According to PBEsol, Ge2Sb2SeSTe3 [No. 8] has a mean distance from Se to its 5 nearest neighbours of 2.875 Å and a mean distance from S to its 5 nearest neighbours of 2.854 Å.
According to PBEsol, Li6Sb2Se3S3 [No. 1] has a mean distance from Se to its 5 nearest neighbours of 2.611 Å.